DFT results

At the LDA level, PdCs$_{2}$H$_{4}$ in P4$_{2}$/mnm (+3.6% uniaxial strain along [001]) shows a calculated bandgap of 2.87 eV. According to LDA, Ge$_{3}$Se$_{5}$O in P1 has a volume per atom of 23.4 Å3/atom. According to r²SCAN, Pt$_{5}$Mn in Cmmm (+1% biaxial strain in the (010) plane) has a maximum first-shell Mn–neighbour separation r$_{max}$ of 2.793 Å and a perpendicular strain ε$_{⊥}$ along the (010) normal of -1.237 %. At the GGA-PBEsol level, Hg$_{4}$Be$_{2}$TeSe$_{5}$ in Cm (-4.5% biaxial strain in the (001) plane) (remark: without LO-TO splitting) shows a maximum zone-center phonon frequency (no LO-TO splitting) of 542 cm^-1. At the v2-sregTM level, ReMo$_{2}$W in P4/mmm (remark: doubtful) shows a mean density of states in a window of roughly ±0.2 eV centred on E$_{F}$ of 0.875 states/eV per atom and an average Fermi velocity of 4.244 10⁵ m/s. At the GGA-PBEsol level, Cd$_{5}$S$_{3}$Se$_{2}$ in I-4m2 shows a volume per atom of 26.0 Å3/atom. According to GGA-PBEsol, Ca3Al4Sn2 in P-62m has a bulk modulus B$_{0}$ of 53 GPa. According to HSE, SrPdPt2O6 in Cmmm (+4.5% biaxial strain in the (100) plane) (remark: doubtful) has a calculated bandgap of 1.04 eV.